Calculated properties

[r2SCAN+U] V(CO3)2 (P21/c): E_form = -1.74 eV per atom